DFT results

Task: estimate the r2SCAN+rVV10 result for PbSn(BO3)2 (No. 148).
Answer: density 6.15 g/cc, ΔE vs. competing phases 10 meV atom⁻¹ and atomization energy per atom 5.82 eV/atom

Task: estimate the DFT-r2SCAN result for X2-Sc2SiO5 (C2/c).
Answer: density 3.51 g/cc, ΔE vs. competing phases 15 meV atom⁻¹ and atomization energy per atom 6.92 eV/atom
When it is measured, the density is 3.52 g/cm³ (monoclinic C2/c, single crystal).

Q: What does r2SCAN+rVV10 give for Bi2Te3 (No. 11)?
A: The density is 7.25 g/cc, the ΔE vs. competing phases is 34 meV atom⁻¹ and the atomization energy per atom is 2.75 eV/atom.
As measured, Bi2Te3 (R-3m) has a cohesive energy of 2.34 eV per atom (heats of formation). As measured, Bi2Te3 (trigonal, R-3m) has a density of 7.86 g/cm³.

Q: What does DFT-r2SCAN give for Bi3Cd5O12 (P-62m)?
A: The density is 8.54 g/cc, the atomization energy per atom is 3.41 eV/atom and the electronic density of states at the Fermi level N(EF) is 0.10 per eV per atom.